compound	symmetry	system	functional	remark	binding energy (positive if they attract) [eV]
Mo	Im-3m	Cu-P pair (Cu on Mo's site and P on Mo's site), 108-site supercell, 3.29 Å apart, on lattice sites 3.15 Å apart, sharing 4 host neighbours	RPBE on rescaled r2SCAN geometries	the same calculation in r2SCAN missed its lab check on indium's pairs in Cu and Ag	0.133
Ru	P6_3/mmc, hexagonal	interstitial O paired with F sitting off-centre in the Ru vacancy, 96-site supercell, 3.32 Å apart, sharing no host neighbours, F beside 3 Ru, O beside 4 Ru	RPBE on rescaled r2SCAN geometries	not checked against measurements; may include binding to the vacancy beside F; the interaction reaches far, so further shells and periodic images may matter	0.139
Cu	Fm-3m, cubic	Co_Cu-H_i pair, 108-site supercell, 1.82 Å apart, sharing 4 host neighbours, H beside 5 Cu	r2SCAN	not checked against measurements; a lower filling of the d orbitals may be missing	0.092